Within DFT (r2SCAN), monoclinic scandium disilicide (ScSi2) (space group C2/m) is found to have a field gradient Vzz (Sc) of -1.55 ×10²¹ V/m², a field gradient's asymmetry (Sc) of 0.64, a quadrupole coupling size (Sc) of 8.24 MHz and a highest NQR line (Sc) of 1.69 MHz.
Within r²SCAN+rVV10, orthorhombic La3BaTe4 (space group Cmmm) is found to have a states at the Fermi level of 0.58 per eV per atom.
ScMg4In5 (space group P4/mmm) was studied in DFT (r2SCAN), where its states at the Fermi level per eV per atom of its element (Sc 3d) equals 0.69, its states at the Fermi level per eV per atom of its element (In 5s) equals 0.088 and its states at the Fermi level per eV per atom of its element (In 5p) equals 0.38.
Within DFT (r2SCAN), hexagonal CoMg14Ca (space group P-6m2) is found to have a site moments (Co) of 1.93 μB.
Within r²SCAN+U+rVV10 shifted to the HSE06 gap, rhombohedral MnCdTl2Br6 (space group R-3) is found to have a refractive index at 589 nm (across c) of 2.20 and a refractive index at 589 nm (along c) of 2.15.
Within DFT (r2SCAN), CaPd4Zn8 (space group I4/mmm) is found to have a nearest neighbours (Pd–Zn) of 2.58 Å, a nearest neighbours (Zn–Zn) of 2.67 Å and a nearest neighbours (Ca–Zn) of 3.00 Å.
Within r²SCAN + SOC, triclinic Ni2Co7Fe (space group P-1) is found to have a magnetic anisotropy constant of 0.90 MJ/m³, a magnetic anisotropy energy of 0.061 meV per magnetic atom, a magnetic anisotropy field of 1.2 T, a magnetic hardness parameter of 0.58, a bound on the energy product of 671 kJ/m³ and a spin magnetisation of 1.84 T.
Within DFT (r2SCAN), Ca2Ni7P4 (space group Pmn21) is found to have an elastic constant (C44) of 58.7 GPa, an elastic constant (C55) of 87.4 GPa and an elastic constant (C66) of 73.5 GPa.
orthorhombic PtSr2O3 (space group Immm) was studied in DFT (r2SCAN), where its electron mass (along b) equals 0.14 m_e and its electron mass (along a) equals 8.4 m_e.
Within r²SCAN shifted to the HSE06 gap, monoclinic VNaF6 (space group C2/m) is found to have an onset of direct absorption at 1 per μm of 5.22 eV, a calculated onset above band gap of 0.11 eV, an onset of direct absorption at 10 per μm of 5.65 eV, a direct absorption at 589 nm of 0.00 per μm and an efficiency of an ideal solar cell 0.5 μm thick by direct absorption of 0.0 %.
tetragonal CuPt12Ni3 (space group P4/mmm) was studied in DFT (r2SCAN), where its calculated band gap with spin-orbit coupling equals 0.00 eV.
Bi2FeF8 (space group C2/m) was studied in hybrid DFT (HSE06), where its calculated least direct gap equals 3.12 eV and its calculated band gap with spin-orbit coupling equals 2.47 eV.
Within DFT (r2SCAN), tetragonal AlZnTiZr (space group P4mm) is found to have a shear modulus of 57.8 GPa, a Young's modulus of 148 GPa, a Poisson ratio of 0.28, a density of 5.55 g/cm³, a hydrostatic bulk modulus of 110 GPa and a universal anisotropy index of 1.3.
orthorhombic LiIO2F2 (space group Cmcm) was studied in DFT (r2SCAN), where its electrons per atom (filled shells, I 5p) equals 2.1, its band centre from the valence band top (filled shells, I 5p) equals -4.90 eV, its electrons per atom (filled shells, O 2p) equals 5.0, its band centre from the valence band top (filled shells, O 2p) equals -1.81 eV, its electrons per atom (filled shells, F 2p) equals 5.6 and its band centre from the valence band top (filled shells, F 2p) equals -3.16 eV.
Within r²SCAN+rVV10, orthorhombic Bi2In6Ir (space group Amm2) is found to have a formation energy of -0.09 eV/atom.
Ba3TiAs3 (space group Cmce) was studied in r²SCAN+rVV10, where its field gradient Vzz (Ti) equals -1.52 ×10²¹ V/m², its field gradient's asymmetry (Ti) equals 0.71, its quadrupole coupling size (Ti) equals 9.08 MHz and its highest NQR line (Ti) equals 1.84 MHz.
monoclinic As2Se3 (space group P21/c) was studied in hybrid DFT (HSE06), where its calculated band gap equals 2.00 eV. In the lab, it shows a band gap of 1.85 eV.
Ba2AgOsO6 (space group I4/m) was studied in DFT (r2SCAN), where its calculated band gap equals 0.15 eV.
D019 GaMn3 (space group P63/mmc) was studied in DFT (r2SCAN), where its states at the Fermi level per eV per atom of its element (Mn 3d) equals 0.59, its states at the Fermi level per eV per atom of its element (Ga 4s) equals 0.035 and its states at the Fermi level per eV per atom of its element (Ga 4p) equals 0.21.
Within r²SCAN+U+rVV10, monoclinic TiLiRb2Cl6 (space group C2/m) is found to have an electron density of states mass of 7.6 m_e, an effective density of conduction states at 300 K of 5.3e+20 per cm³, a distance to the next conduction band of its spin of 0.03 eV, a hole mass of 46 m_e, a hole density of states mass of 15 m_e and an effective density of valence states at 300 K of 1.5e+21 per cm³.
Within DFT (r2SCAN), MnRh12Ir3 (space group P4/mmm) is found to have a magnetic moment of 0.00 μB/atom.
rhombohedral Ti3RhS6 (space group R-3) was studied in DFT (r2SCAN), where its reflectance (450 nm) equals 34 %, its reflectance (550 nm) equals 34 %, its reflectance (633 nm) equals 44 % and its reflectance (650 nm) equals 44 %.
Within DFT (r2SCAN), K3NdV2O8 (space group P21/m) is found to have a mean Bader basin volume (K) of 19.1 Å³, a mean Bader basin volume (Nd) of 16.5 Å³, a mean Bader basin volume (V) of 7.3 Å³ and a mean Bader basin volume (O) of 16.6 Å³.
Within DFT (r2SCAN), tetragonal ordered Rb0.5K0.5N3 (space group I422) is found to have a distance to the next valence band of 0.22 eV.